Computed values

| formula | space group | case | method | remark | result | experiment |
|---|---|---|---|---|---|---|
| AsOF | Cc | external pressure of 4 GPa | r²SCAN+D3(BJ) | - | electron effective mass 1.00 m₀ | - |
| Zr₄CoN₅ | I4/m | spin-restricted | DFT-HSE06 | - | V/N 11.3 A^3/atom | - |
| In₂ScSiS₂ | C2/c | external pressure of 2 GPa | DFT (LDA) | - | density of states N(E) averaged over approximately EF ± 0.4 eV 0.273 states/eV per atom | - |
| BiSeI | P2₁/m | - | HSE06+D3 | - | lowest photon energy hν with α ≥ 10 μm⁻¹ 2.830 eV; reflectivity R(λ = 589 nm) 27.74 %; refractive index at 589 nm 3.226; extinction coefficient at 589 nm 0.001; refractive index at 193 nm 0.723; extinction coefficient at 193 nm 1.867 | - |
| PbCu₇ | I4/mmm | - | DFT (LDA) | doubtful: it includes the strain energy of another functional's geometry | formation enthalpy 0.19 eV/atom | - |
| ordered Mg₀.₅Zn₁.₅La | P4/mmm | - | DFT-r2SCAN | - | V/N 23.2 A^3/atom | - |
| HMnOI | Pmc2₁ | - | DFT-PBEsol | - | V/N 15.9 A^3/atom | - |
| Ag₆SO₆ | R3̄ | - | DFT-HSE06 | - | calculated energy gap 1.01 eV | - |
| Cd₅Mg₂STe₆ | Cm | +2% uniaxial deformation along [010] | DFT-PBEsol | - | electron effective mass 0.10 m₀ | - |
| double perovskite WNiBa₂O₆ | - | - | DFT-r2SCAN | - | largest local magnetic moment (spin contribution) 1.681 μ_B | ordered moment 2.3 μB (perovskite, for Ni, neutron diffraction) |
| Ag₃ZnCd₆Sr | Amm2 | - | DFT-r2SCAN | - | density of states N(E) averaged over approximately EF ± 0.4 eV 0.382 states/eV per atom | - |
| Tl₂PtF₆ | P3̄m1 | +3% uniaxial deformation along [11̄00] | DFT-r2SCAN | - | reflectivity R(λ = 589 nm) 12.22 %; refractive index at 589 nm 2.075; extinction coefficient at 589 nm 0.000; refractive index at 193 nm 2.365 | - |
| Ni₄VHf | Pmmn | constrained to the VMoNi₄ lattice | DFT-HSE06 | - | density of states N(E) averaged over approximately EF ± 0.4 eV 0.576 states/eV per atom | - |
| ordered MoTaS₁.₅Te₂.₅ | P3m1 | constrained to the Mo₂V₂S₃Te₅ lattice | vdW-DF2 | - | density of states N(E) averaged over approximately EF ± 0.4 eV 0.486 states/eV per atom; spin polarisation in the vicinity of the Fermi level -1.90 %; largest local magnetic moment (spin contribution) 0.232 μ_B | - |
| SnBaCl₄ | P4/mmm | - | QSGW | - | calculated energy gap 4.93 eV | - |
| InGaS2Se | Cm | - | DFT-PBEsol | - | formation enthalpy -0.57 eV/atom | - |